DFT results

[r2SCAN+rVV10] C2H2 adsorbed on TiN(111) terminated by a NH monolayer that continues the N sublattice, molecularly adsorbed at 1.08 per nm² (remark: an idealized termination; some Bader basins are ill defined): net Bader charge on the adsorbate = 0.74 e
[r²SCAN] amorphous phase of In-Ga-Zn-O with 2:1:1 cation stoichiometry, interstitial H (charge 0; as H on metal; nearest metals Ga at 1.9 Å, Zn at 2.6 Å, Ga at 2.7 Å, Ga at 2.8 Å and In at 2.9 Å) (remark: not checked against measurements; a learned potential made the glass; this form is never the stable one in HSE06): standard deviation of the whole ESR pattern from In, Ga and H hyperfine splittings = 22.8 mT, standard deviation of the whole ESR pattern from In, Ga and H hyperfine splittings (without the nucleus that adds most) = 10.7 mT, participation ratio of the spin (as a share of a cell of about 170 atoms) = 0.026